Computed values

low-density a-InGaZnO4 (ρ = 5.24 g/cm³), O atom (bonded to 1 In, 1 Ga and 1 Zn; 2.68 Å from the defect) at interstitial H (charge -1; as a hydroxyl; nearest metals Zn at 2.4 Å, In at 2.7 Å, Zn at 2.8 Å, In at 2.9 Å and In at 2.9 Å)
functional: DFT-r2SCAN
remark: such values missed their lab check; a learned potential made the glass; it may ionize in a larger cell; metals trap two of the electrons, and in HSE06 such forms are almost never as stable as charge +1
oxygen-17 quadrupolar coupling C_Q: 4.88 MHz
asymmetry ηQ of the quadrupole coupling tensor: 0.09